DFT results

Q: What does TASK give for an O vacancy near the interface of amorphous HfO2 on monolayer WSe2 (a-HfO2 side, 5.0 Å from interface 2, site with 3 Hf nearest neighbors) (remark: one site in one model; one charge is only metastable; the defect moves or rebonds away from this site; a lower structure may be missing; the same calculation in HSE06 missed its lab check)?
A: The ε(+2/+1) − E_VBM (monolayer WSe2) is 2.36 eV and the ε(+2/0) − E_VBM (monolayer WSe2) is 2.11 eV.